Computed values

PBE0-D3(BJ)//ωB97X-D3(BJ) run on the gas-phase ligand exchange NbH3Cp2 + AlCl3 → NbH2Cp2Cl + AlHCl2 (remark: not checked against measurements; the saddle lies below the separated products) finished: enthalpy of activation at 298 K (singlet pathway, from separated reactants) = -11.2 kJ mol⁻¹
PBE0-D3(BJ)//ωB97X-D3(BJ) run on gas-phase proton-transfer reaction ZrCl3F + HF → ZrCl2F2 + HCl (remark: the same calculation in ωB97M-V missed its lab check on activation energies) finished: enthalpy of activation at 298 K (singlet pathway, from separated reactants) = -6.4 kJ mol⁻¹
PBE0-D3(BJ)//ωB97X-D3(BJ) run on gas-phase proton-transfer reaction Ta(CH3)3Cl2 + HBr → Ta(CH3)2BrCl2 + CH4 (remark: the same calculation in ωB97M-V missed its lab check on activation energies) finished: enthalpy of activation at 298 K (singlet pathway, from separated reactants) = 16.2 kJ mol⁻¹
PBE0-D3(BJ)//ωB97X-D3(BJ) run on gas-phase protolysis Ni(CH2CHCH2)Cp + PH3 → Ni(CH2CHCH2)(PH2) + CpH (remark: the same calculation in ωB97M-V missed its lab check on activation energies; the saddle lies below the separated products) finished: enthalpy of activation at 298 K (singlet pathway, from separated reactants) = 67.9 kJ mol⁻¹
ωB97M-V//ωB97X-D3(BJ) run on the gas-phase ligand exchange AlF3 + SiH(CH3)3 → AlHF2 + SiF(CH3)3 (remark: not checked against measurements; the saddle lies below the separated products) finished: enthalpy of activation at 298 K (singlet pathway, from separated reactants) = 6.0 kJ mol⁻¹
r²SCAN-D4//ωB97X-D3(BJ) run on gas-phase proton-transfer reaction BBr3 + (CH3)3CNH2 → BBr2NHC(CH3)3 + HBr (remark: the same calculation in ωB97M-V missed its lab check on activation energies) finished: enthalpy of activation at 298 K (singlet pathway, from separated reactants) = -24.5 kJ mol⁻¹
PW6B95-D3(BJ)//ωB97X-D3(BJ) run on the gas-phase abstraction Ti(CH3)Cl3 + OH → Ti(CH2)Cl3 + H2O (remark: the same calculation in ωB97M-V missed its lab check on activation energies) finished: activation enthalpy ΔH‡ at 298 K for the doublet pathway from isolated reactants = -4.9 kJ mol⁻¹
PBE0-D3(BJ)//ωB97X-D3(BJ) run on homogeneous gas reaction in which SiH3OCH3 and AlH3 swap ligands to yield SiH4 and AlH2(CH3O) (remark: not checked against measurements; the saddle lies below the separated products) finished: enthalpy of activation at 298 K (singlet pathway, from separated reactants) = -54.7 kJ mol⁻¹
PBE0-D3(BJ)//ωB97X-D3(BJ) run on the gas-phase protolysis Ir(CH2CHCHCH2)Cp + HCOOH → Ir(CH2CHCHCH2)(HCOO) + CpH (remark: the same calculation in ωB97M-V missed its lab check on activation energies; the saddle lies below the separated products) finished: enthalpy of activation at 298 K (singlet pathway, from separated reactants) = 126.6 kJ mol⁻¹
PW6B95-D3(BJ)//ωB97X-D3(BJ) run on the gas-phase ligand exchange HfH(CH3O)3 + AlH3 → HfH2(CH3O)2 + AlH2(CH3O) (remark: not checked against measurements; the saddle lies below the separated products) finished: enthalpy of activation at 298 K (singlet pathway, from separated reactants) = -60.7 kJ mol⁻¹
r²SCAN-D4//ωB97X-D3(BJ) run on gas-phase ligand exchange between Sn(N(CH3)2)4 and Si2H6 yielding Sn(N(CH3)2)3(SiH3) and SiH3N(CH3)2 (remark: not checked against measurements) finished: enthalpy of activation at 298 K (singlet pathway, from separated reactants) = 66.9 kJ mol⁻¹
CCSD(T)//ωB97X-D3(BJ) run on gas-phase proton-transfer reaction AlH(CH3)F + HF → AlHF2 + CH4 (remark: the same calculation in ωB97M-V missed its lab check on activation energies) finished: enthalpy of activation at 298 K (singlet pathway, from separated reactants) = -19.9 kJ mol⁻¹
PBE0-D3(BJ)//ωB97X-D3(BJ) run on gas-phase ligand exchange between Hf(N(CH3)2)4 and Si2H6 yielding Hf(N(CH3)2)3(SiH3) and SiH3N(CH3)2 (remark: not checked against measurements) finished: enthalpy of activation at 298 K (singlet pathway, from separated reactants) = 40.4 kJ mol⁻¹
PBE0-D3(BJ)//ωB97X-D3(BJ) run on homogeneous gas reaction in which BBr3 and Al(C2H5)3 swap ligands to yield BBr2CH2CH3 and Al(C2H5)2Br (remark: not checked against measurements) finished: enthalpy of activation at 298 K (singlet pathway, from separated reactants) = -9.6 kJ mol⁻¹
r²SCAN-D4//ωB97X-D3(BJ) run on the gas-phase insertion MoHCp(CO)3 + SiCl2 → Mo(SiHCl2)Cp(CO)3 (remark: the same calculation in ωB97M-V missed its lab check on activation energies) finished: enthalpy of activation at 298 K (singlet pathway, from separated reactants) = 18.9 kJ mol⁻¹
CCSD(T)//ωB97X-D3(BJ) run on gas-phase proton-transfer reaction Ti(CH3)Cl3 + CH3OH → Ti(CH3O)Cl3 + CH4 (remark: the same calculation in ωB97M-V missed its lab check on activation energies; its basis overbinds saddles with such heavy atoms, so the barrier is probably too low) finished: enthalpy of activation at 298 K (singlet pathway, from separated reactants) = 32.8 kJ mol⁻¹